First-principles data

We ran rev-vdW-DF2 on Mo(111) with an adlayer of Br atoms (cell cross-section 1.2 nm^2) and found that its WF at 6.7 per nm² is 4.82 eV, its q_Bader per adsorbate (average, 6.7 nm⁻²) is -0.50 e, its WF at 7.5 per nm² is 4.88 eV, its q_Bader per adsorbate (average, 7.5 nm⁻²) is -0.49 e, its WF at 9.2 per nm² is 5.51 eV and its q_Bader per adsorbate (average, 9.2 nm⁻²) is -0.45 e.